DFT results

formula & case & functional & remark & result \\
\hline
the reaction CuH* → Cu* + H* on Al/Cu-terminated η2-CuAl(001) (axes b < c < a) & - & r2SCAN+rVV10//rev-vdW-DF2 & the same calculation in rev-vdW-DF2 missed its lab check & activation energy from the adsorbed reactant 1.18 eV \\
SiH3N(CH3)2* → N(CH3)2* + SiH3* on tetragonal MoSi2(112) (Si-terminated) with 14.5 F/nm² preadsorbed & 1.24 nm² cell & rev-vdW-DF2 & this method missed its lab check on clean surfaces' barriers; the surface itself rearranges; the layer has a lower arrangement that the search missed; the barrier may be too high, as the path starts above the reactants' lowest state; the layer rearranges into a higher form than its reference, and a lower one may exist; may include a further rebuilding of the surface & activation energy from the adsorbed reactant 2.80 eV \\
reaction H2O* → OH* + H* on Si-terminated IrSi(011) (axes b < a < c) precovered with 5.1 OH per nm² & 1.57 nm² cell & rev-vdW-DF2 & this method missed its lab check on clean surfaces' barriers & activation energy from the adsorbed reactant 1.02 eV; TS energy vs. gas-phase reactant 0.32 eV \\
reaction Al(CH3)2Cl* → Al(CH3)2* + Cl* on Al/Sc-terminated Al3Sc(111) precovered with 2.5 (MeCp) per nm² & 2.03 nm² cell & r2SCAN+rVV10//rev-vdW-DF2 & the same calculation in rev-vdW-DF2 missed its lab check on clean surfaces' barriers; the surface itself rearranges; the layer rearranges into a higher form than its reference, and a lower one may exist; may include a further rebuilding of the surface & activation energy from the adsorbed reactant 0.31 eV; TS energy vs. gas-phase reactant -0.73 eV \\